{"compound": "low-density amorphous InGaZnO4 (5.53 g/cm³)", "system": "H atom (neighbours Zn at 1.65 Å (which has 3 O), In at 1.85 Å (4 O); nearest O at 2.74 and 2.88 Å) at interstitial H (charge -1; as H on metal; nearest metals Zn at 1.7 Å, In at 1.9 Å, Ga at 3.1 Å, Ga at 3.4 Å and Zn at 3.4 Å)", "method": "LAK on r²SCAN geometries", "remark": "such values missed their lab check, which had only other elements; a learned potential made the glass; usually not the lowest form at this charge", "C_Q (e²qQ/h) of ²H [MHz]": 0.081, "EFG asymmetry parameter η": 0.17}